First-principles data

bare GaN(10-10), surface Ga atom (bonded to 3 N, and to Cl of the adsorbate; 0.1 Å below the adsorbate-free surface's top heavy atom; one of 2 alike) beside intact adsorbed ZrCl4, coverage 1.01 per nm² | PBEsol ΔSCF on r²SCAN+rVV10 geometries (remark: its lab check passed, but had no case like this) | core-level Ga 2p3/2 binding-energy shift (relative to the substrate's own line): 0.91 eV
clean (110)-oriented GaAs surface, surface Ga atom (bonded to 3 As, and to N of the adsorbate; 0.1 Å below the adsorbate-free surface's top heavy atom) beside the adsorbed product of the step NH3 → NH2* + H* (NH3 dissociates at a bond to H), adsorption density 0.74 nm⁻² | HSE06 ΔSCF on r²SCAN+rVV10 geometries (remark: its lab check passed, but had no case like this; the product may have lower forms) | core-level Ga 2p3/2 binding-energy shift (relative to the substrate's own line): -0.29 eV
hydroxylated β-Ga$_2$O$_3$(010) (5.8 terminal OH/nm², 5.8 bridging OH/nm²), surface Ga atom (bonded to 4 O, and to N of the adsorbate; 1.9 Å below the adsorbate-free surface's top heavy atom) beside the adsorbed product of the step OH* + NH3 → NH2* + H2O, adsorption density 0.73 nm⁻² | PBEsol ΔSCF on r²SCAN+rVV10 geometries (remark: its lab check passed, but had no case like this; the product may have lower forms) | core-level Ga 2p3/2 binding-energy shift (relative to the substrate's own line): 0.05 eV